RPBE//r²SCAN+rVV10 run on (100) HfF4, reaction HfI* + F* + HI(g) → HfI2* + HF(g) at a top Hf atom (originally bonded to 6 F), surface area of 1.52 nm² per cell (remark: not checked against measurements; a state may be metastable) finished: reaction energy of ligand uptake = 1.07 eV
rev-vdW-DF2 run on CH3C(CH)OH adsorbed on Al-terminated RuAl(100) (remark: this method missed its lab check; some starts fell apart, so it may be short-lived) finished: formation energy relative to CH4(g), H2O(g) and H2(g) = 2.56 eV
DFT-PBEsol run on 4H-silicon carbide (P63mc, #186), magnesium at an interstitial site (Mg_{i}), lowest-energy state along the hop path (remark: not checked against measurements) finished: relaxation volume ΔV_rel of the +2 charge state, Fermi energy at the valence band edge = 10.6 Å3, Ω_rel for q = +2 with E_F at the conduction-band minimum = 11.0 Å3
PBE0-D3(BJ) run on gas-phase reaction SiH2(NHtBu)2 + H2O → SiH(NHtBu)2(OH) + H2 (remark: not checked against measurements; the barrier from the reactants' complex may be much higher) finished: single-step enthalpy barrier at 298 K from separated reactants = 111.3 kJ mol⁻¹, activation entropy at 298 K and 1 bar for a single step, relative to separated reactants = -160 J/(mol K)
DFT-HSE06 run on tetragonal HfO2:La,Mo (P42/nmc, 6.25% La and 3.12% Mo relative to all cations), σ = 0, single SQS configuration, Hf29La2MoO64 (remark: not checked against measurements; the tetragonal cell is distorted, and is tetragonal only on average) finished: mean optical dielectric constant = 4.43
PBEsol on r²SCAN geometries run on interstitial K in amorphous WO3, charge q = +1, average of all cells (remark: not checked against measurements; a learned potential made the glass) finished: E_m for migration 10 Å away from the lowest-energy site = 0.62 eV
r²SCAN+rVV10 run on otherwise clean GaN(10-10), band of the Ga-H stretch of GaH bonded to three N (one mode per cell) at the reacting site before the step H* + H* → H2(g) (at two bonded surface atoms (Ga-H and N-H)), 1.3 nm² cell finished: average bond length for the stretching mode = 1.548 Å, Cartesian interatomic force constant along the bond = 13.1 eV/Å²
r²SCAN+rVV10 run on amorphous WO3 with 4.1 × 10¹⁴ OH/cm² (model of W native oxide), reaction Ru(tmm)(CO)3 → Ru(tmm)(CO)2* + CO (Ru(tmm)(CO)3 = tricarbonyl(trimethylenemethane)ruthenium) at a full inhibitor layer of acetic acid (bound by AcOH + OH* → C2H3O2* + H2O; 3.4 per nm²), A = 1.46 nm² per cell (remark: not checked against measurements; from a constrained structure, not a true saddle; one patch of a glass that a learned potential made) finished: apparent activation energy relative to the separated reactants = 0.95 eV, activation barrier from the adsorbed state = 1.73 eV, change in transition-state energy on inhibition, inhibited minus uninhibited, most favourable site on each surface = 0.01 eV